DFT results

Calculations on BaMgSi2O6 in I4/mmm (no spin) with r2SCAN+rVV10 yield a G of 24.3 GPa and a Young's modulus (Y) of 66.8 GPa. With HSE06, we obtain for K2Mg2BiSb in P4/nmm, no. 129 a calculated direct band gap of 1.30 eV. With r2SCAN, we obtain for U3W2Co9B4 in P6/mmm, no. 191 a formation enthalpy of -0.20 eV atom⁻¹. With r2SCAN, we obtain for VF2 in P42/mnm a calculated energy gap of 2.08 eV. With the RPA on formation and cohesion (on PBEsol's orbitals), we obtain for rhombohedral NaAsF6 in R-3 (remark: from grey As) a RPA-calculated E_form of -2.50 eV atom⁻¹. Calculations on Ta3ReRu2 in P-3m1 with PBE yield a V/N of 16.1 Å3/atom. With r2SCAN, we obtain for CuMnF4 in P-1, no. 2 a highest magnetic moment on any atom of 4.03 μB, a magnetic polarization J of 0.64 T and an E(lowest non-FM order) − E(FM) of -94 meV per magnetic atom. Calculations on CsCuF3 in I4/mcm with r2SCAN+rVV10 yield a highest magnetic moment on any atom of 0.71 μB, a magnetic polarization J of 0.00 T and an E(lowest non-FM order) − E(FM) of -72 meV per magnetic atom. With r2SCAN+rVV10, we obtain for K3Ta3Si2O13 in P-62m, no. 189 a formation enthalpy of -3.02 eV atom⁻¹. With r2SCAN, we obtain for GdCo2Ni2B4 in P4_2mc, no. 105 a V/N of 9.8 Å3/atom. Calculations on stannite Cu2CdGeSe4 in I-42m, no. 121 with r2SCAN yield a formation enthalpy of -0.42 eV atom⁻¹. Calculations on ScZr2OsCu2 in P4/mmm with r2SCAN yield a V/N of 17.3 Å3/atom.